DFT results

HSEsol gives Cr4SeS7 (Cm) (remark: doubtful: it includes the strain energy of another functional's geometry) a mixing enthalpy with respect to P63/mmc CrS2 and P63/mmc CrSe2 of 1.912 meV per atom.